Computed values

Task: estimate the r2SCAN+rVV10 result for Ti(OiPr)4 adsorbed on bare TiN(111), ending in Ti (coverage 0.68 per nm², intact) (remark: may include a change of the slab's magnetic state; the slab's magnetism is unchecked; the slab's magnetism is probably much exaggerated; at best metastable, as a reacted form is lower in r2SCAN+rVV10).
Answer: largest change in C-H bond length on adsorption 0.042 Å

Q: What does r2SCAN+rVV10 give for (benzene)(1,3-cyclohexadiene)ruthenium adsorbed on W(110), with half a layer of O in threefold hollows (2×1) (coverage 0.88 per nm², intact) (remark: partly dissociated, with a bond stretched by over 18%; at best metastable, as a reacted form is lower in r2SCAN+rVV10)?
A: The largest change in C-H bond length on adsorption is 0.019 Å.